WC run on Ba2EuSb2 (space group #164) finished: net magnetic moment μ = 1.40 μB/atom
LDA run on La2Ni3MnSi4 (space group P-4m2) finished: computed Eg = 0.00 eV
r2SCAN run on fluorite-type O2Pb finished: density of states N(E) averaged over approximately EF ± 0.2 eV = 0.256 states/eV per atom, mean Fermi velocity ⟨vF⟩ = 2.118 10⁵ m/s
PBEsol+DMFT run on AlCo2Ga2 (space group #164) finished: largest persistent d-electron local moment in the paramagnet = 0.205 Bohr magnetons, maximum equal-time d-shell moment = 1.359 Bohr magnetons, quasiparticle mass enhancement = 1.400
LDA run on CTe2 (space group Pa-3) finished: average electron effective mass = 1.22 m_0
r2SCAN run on V2CrGaO6 (space group R3) finished: 589 nm reflectivity = 17.88 %, index of refraction at 589 nm = 2.465, absorption index k at 589 nm = 0.028, index of refraction at 193 nm = 2.584, absorption index k at 193 nm = 1.231
SevenNet-0 (machine-learned potential) run on CaPd8Sn4Sr (space group #97) finished: bulk elastic modulus = 107 GPa
PET-OMat-S (machine-learned potential) run on PRu6Sn5 (space group #71) finished: volume per atom = 16.4 Å3/atom
r2SCAN run on InNi2Sn3 (space group #224) finished: density of states N(E) averaged over approximately EF ± 0.4 eV = 0.332 states/eV per atom
TM run on MoNa3O4 (space group #121) finished: average electron effective mass = 1.56 m_0
HSE06 run on La3S7Ta (space group #63), (001) biaxial strain, ε = +3% finished: computed Eg = 1.94 eV
PBEsol+DMFT run on CoFeZn2Zr8 (space group #139) finished: largest persistent d-electron local moment in the paramagnet = 0.582 Bohr magnetons, maximum equal-time d-shell moment = 1.772 Bohr magnetons, quasiparticle mass enhancement = 1.483
HSE06+D3(BJ) run on C14H10Ga2Cl4O4 (space group #2) finished: formation enthalpy = -0.50 eV atom⁻¹
r2SCAN run on Al3As4In3P2 (space group #8) finished: cell length a = 15.26 angstrom, lattice parameter b = 4.104 angstrom, lattice parameter c = 9.807 angstrom, volumetric mass density = 4.424 g/cm^3, average nearest-neighbor distance ⟨dNN⟩ = 2.460 angstrom, lattice parameter β (conventional cell) = 105.9 degrees
optB86b-vdW+U+SOC run on C10H2CuF12O4 (space group #2) finished: maximum local spin moment = 0.653 Bohr magnetons, largest absolute orbital contribution to an atom's magnetic moment = 0.037 Bohr magnetons
TM run on AuC2Hf4Hg (space group #187) finished: volume per atom = 16.5 Å3/atom
PBEsol run on GeSe2 (space group #60) finished: volume per atom = 22.7 Å3/atom
r2SCAN run on BBiOV (space group #129) finished: net magnetic moment μ = 0.47 μB/atom
PBEsol+DMFT run on GaMn2NPd (space group #123), at the lattice parameters of FePdMn2N finished: largest persistent d-electron local moment in the paramagnet = 2.933 Bohr magnetons, maximum equal-time d-shell moment = 3.221 Bohr magnetons
GW (G0W0@HSE06) run on C2H2N2O (space group #62) finished: computed Eg^dir = 8.011 eV
r2SCAN run on Cu6Ir (space group #166), +1% uniaxial deformation along [0001], cell otherwise fixed finished: average nearest-neighbor distance ⟨dNN⟩ = 2.449 angstrom, shortest center-to-vertex distance in the Ir coordination polyhedron = 2.532 angstrom, maximum first-shell Ir–neighbour separation r_max = 2.863 angstrom
BEEF-vdW run on NNbRu (space group #129) finished: elastic constant C33 = 388.8 GPa, elastic constant C44 = 128.1 GPa, Poisson's ratio (Voigt–Reuss–Hill average) = 0.274, polycrystalline longitudinal sound velocity = 6.999 km/s, speed of sound (shear waves, polycrystal) = 3.908 km/s, elastic Debye temperature θD = 562.6 K
r2SCAN+rVV10 run on CaCu3Te4 (space group #215) finished: density of states N(E) averaged over approximately EF ± 0.2 eV = 0.768 states/eV per atom
LAK run on CoNb3Ni2Si3 (space group #156), (0001) biaxial strain, ε = -0.5% (remark: doubtful: the average over energy may be far from the value at the Fermi level itself, and can even change the other way) finished: density of states N(E) averaged over approximately EF ± 0.2 eV = 0.469 states/eV per atom